Simulation summary

interstitial oxygen in amorphous indium gallium zinc oxide (In:Ga:Zn = 1:3:2), charge -2, as an oxide ion, with O bonded to Ga at 1.90 Å, Zn at 2.03 Å, Ga at 2.05 Å, Ga at 2.09 Å / r2SCAN (remark: a learned potential made the glass) / highest harmonic wavenumber of the defect with the host atoms frozen: 598 1/cm / atoms-in-molecules (AIM) charge on that oxygen atom: -1.33 e
H2O impurity (one molecule, intact or as two OH) in underdense amorphous InGaZnO4 (5.53 g/cm³), charge 0, as two hydroxyls, with O bonded to Ga at 1.97 Å, In at 2.15 Å, and O bonded to Ga at 1.93 Å, In at 2.16 Å / r2SCAN (remark: a learned potential made the glass) / highest harmonic wavenumber of the defect with the host atoms frozen: 3782 1/cm / average Bader effective charge of the O in question: -1.27 e
Cl interstitial in amorphous In2O3, charge -1, as a chloride ion, with Cl bonded to In at 2.46 Å, In at 2.83 Å / r2SCAN (remark: a learned potential made the glass) / highest harmonic wavenumber of the defect with the host atoms frozen: 275 1/cm / atoms-in-molecules (AIM) charge on that chlorine atom: -0.66 e
interstitial fluorine in amorphous indium gallium zinc oxide (In:Ga:Zn = 1:4:1), charge -1, as a fluoride ion, with F bonded to Ga at 1.95 Å, In at 2.33 Å, In at 2.38 Å / r2SCAN (remark: a learned potential made the glass) / highest harmonic wavenumber of the defect with the host atoms frozen: 412 1/cm / atoms-in-molecules (AIM) charge on that fluorine atom: -0.81 e
interstitial oxygen in amorphous indium gallium zinc oxide (In:Ga:Zn = 3:1:2), charge -2, as an oxide ion, with O bonded to Ga at 1.79 Å, In at 2.12 Å, Zn at 2.13 Å / r2SCAN (remark: a learned potential made the glass) / highest harmonic wavenumber of the defect with the host atoms frozen: 702 1/cm / atoms-in-molecules (AIM) charge on that oxygen atom: -1.30 e
N on O's site in amorphous Ga-Zn oxide (Ga:Zn = 5:1), charge -1, as a nitride ion, with N bonded to Ga at 1.80 Å, Ga at 1.83 Å, Ga at 1.87 Å / r2SCAN (remark: a learned potential made the glass) / highest harmonic wavenumber of the defect with the host atoms frozen: 809 1/cm / atoms-in-molecules (AIM) charge on that nitrogen atom: -1.64 e
substitutional F at the O site in a-InGaZnO with In:Ga:Zn = 2:3:1, charge -1, as a fluoride ion, with two electrons trapped near it, with F bonded to Ga at 1.92 Å, In at 2.13 Å / r2SCAN (remark: a learned potential made the glass; in a larger cell the conduction band may take its electrons) / highest harmonic wavenumber of the defect with the host atoms frozen: 451 1/cm / atoms-in-molecules (AIM) charge on that fluorine atom: -0.79 e
F at an interstitial site in amorphous In-Zn oxide (In:Zn = 1:5 at. ratio), charge -1, as a fluoride ion, with F bonded to Zn at 2.03 Å, Zn at 2.13 Å, Zn at 2.46 Å, Zn at 2.47 Å, In at 2.63 Å / r2SCAN (remark: a learned potential made the glass) / highest harmonic wavenumber of the defect with the host atoms frozen: 397 1/cm / atoms-in-molecules (AIM) charge on that fluorine atom: -0.81 e
substitutional F at the O site in a-InGaZnO with In:Ga:Zn = 1:1:2, charge +1, as a fluoride ion, with F bonded to Ga at 1.90 Å, Ga at 1.93 Å / r2SCAN (remark: a learned potential made the glass) / highest harmonic wavenumber of the defect with the host atoms frozen: 464 1/cm / atoms-in-molecules (AIM) charge on that fluorine atom: -0.77 e
Cl-doped amorphous In-Ga-O (one Cl_O, In:Ga = 1:1), charge -1, as a chloride ion, with two electrons trapped near it, with Cl bonded to In at 2.53 Å, In at 2.62 Å, Ga at 2.66 Å / r2SCAN (remark: a learned potential made the glass; in a larger cell the conduction band may take its electrons; the ion has left its site, so it's more like an interstitial near a neutral vacancy) / highest harmonic wavenumber of the defect with the host atoms frozen: 284 1/cm / atoms-in-molecules (AIM) charge on that chlorine atom: -0.66 e
F-doped amorphous In-Zn-O (one F_O, In:Zn = 1:3), charge +1, as a fluoride ion, with F bonded to In at 2.08 Å, In at 2.18 Å / r2SCAN (remark: a learned potential made the glass) / highest harmonic wavenumber of the defect with the host atoms frozen: 434 1/cm / atoms-in-molecules (AIM) charge on that fluorine atom: -0.78 e
N on O's site in amorphous In-Ga-Zn oxide (In:Ga:Zn = 4:2:3), charge -1, as a nitride ion, with N bonded to Zn at 1.92 Å, In at 2.09 Å, In at 2.15 Å, In at 2.18 Å / r2SCAN (remark: a learned potential made the glass) / highest harmonic wavenumber of the defect with the host atoms frozen: 618 1/cm / atoms-in-molecules (AIM) charge on that nitrogen atom: -1.49 e